Computed values

crystal; space group; case; functional; remark; substitution energy [eV]
MgSiPAs; #24; Sb_As center, 1 in 10; vdW-DF-cx; doubtful: it includes the strain energy of another functional's geometry; 0.80
CsCl-type IrAl; -; Mg_Al center, 1 in 16; MACE-MPA-0 (machine-learned potential); -; 0.62
BaSr₃Sb₂O; #107; Cl_O center, 1 in 5; GGA-PBEsol; -; 2.66
Sr₂Rh₄CuSb₃; #21; Co_Rh center (site 1 of 3), 1 in 12; MACE-MPA-0 (machine-learned potential); -; 1.04
SrRh₆As₄; #187; Si_As center (9-fold site), 1 in 12; SevenNet-0 (machine-learned potential); -; -0.96
Ba3La4O9; R3; Br substituting for O (site 3 of 3), 1 in 18; HSE; -; 3.03
Pt₃In₇; #229; Cu_In center (4-fold site), 1 in 28; r²SCAN; doubtful; 1.38
Sr₃Mg₂; #127; La_Sr center (14-fold site), 1 in 24; r²SCAN; -; 0.48
SrAgCu₂Sb₂; #164; In_Sb center, 1 in 8; vdW-DF2; doubtful: it includes the strain energy of another functional's geometry; 0.32
AgBiTe₂; #166; I_Te center, 1 in 14; r2SCAN+D3(BJ); doubtful: it includes the strain energy of another functional's geometry; -0.15
ZnAl2O4 spinel; Fd-3m; S substituting for O, 1 in 16; HSE; -; 4.79
chalcopyrite CuGaSe₂; -; Be_Ga center, 1 in 10; HSE; doubtful: it includes the strain energy of another functional's geometry; 0.67
InGa₃As₂Sb₂; #5; Al_Ga center (site 2 of 2), 1 in 12; r2SCAN+SOC; doubtful: it includes the strain energy of another functional's geometry; -0.22
GeTe₂; #82; Ga_Ge center, 1 in 10; GGA-PBEsol; -; -0.61
Li2VF6; P42/mnm; Pb substituting for Li, 1 in 8; WC; doubtful: it includes the strain energy of another functional's geometry; 2.95
CaRh₆Ge₃Sb; #187; Si_Ge center, 1 in 9; GGA-PBEsol; -; -0.53
Zr₃W₃Al₂C₄; #156; Ta_Zr center (site 2 of 3), 1 in 12; GGA-PBEsol; -; 0.22
CaIn2Te4; Cccm; Bi substituting for Te (site 2 of 2), 1 in 16; HSE; doubtful: it includes the strain energy of another functional's geometry; 1.72
Zr₃NbC₂N₂; #166; Mo_Nb center, 1 in 4; r2SCAN+SOC; doubtful: it includes the strain energy of another functional's geometry; 1.48
Sc₆RuTe₂; #157; I_Te center, 1 in 6; r²SCAN; -; 1.35
La2Pd4InSi3; P-4m2; Pt substituting for Pd (site 3 of 3), 1 in 16; OFR2; doubtful: it includes the strain energy of another functional's geometry; -0.55
SrYF5; C2/c; H substituting for F (2-fold site), 1 in 20; HSE; -; 5.19
H₄MnO₂Br₂; #12; Te_Br center, 1 in 8; MS1; "not the ground state; doubtful: it includes the strain energy of another functional's geometry"; 2.38
CaScZn₄; #216; Lu_Sc center, 1 in 4; vdW-DF; doubtful: it includes the strain energy of another functional's geometry; -0.02
Zn₅S₂SeTe₂; #8; Cl_S center (site 1 of 2), 1 in 6; r²SCAN; -; 1.68
MgSn₄Se₅; #12; Bi_Sn center (site 2 of 2), 1 in 12; PET-OMat-S (machine-learned potential); -; 0.51
GeBiTe₃; #162; Pb_Bi center, 1 in 6; rSCAN; doubtful: it includes the strain energy of another functional's geometry; 0.01
stannite Cu₂CdGeSe₄; -; Sb_Ge center, 1 in 4; DFT-LDA; doubtful: it includes the strain energy of another functional's geometry; 1.12
alpha-CdP₂; -; Pb_P center (site 2 of 2), 1 in 16; HSE; doubtful: it includes the strain energy of another functional's geometry; 1.96
Ti₃InN; #221; Rh_In center, 1 in 8; DFT-LDA; doubtful: it includes the strain energy of another functional's geometry; -0.60
Sn₂GeS₃Se₃; #156; Cl_Se center (site 2 of 3), 1 in 12; r2SCAN+rVV10; doubtful: it includes the strain energy of another functional's geometry; -1.14
PNO; #9; S_O center, 1 in 12; r2SCAN+D3(BJ); -; 3.69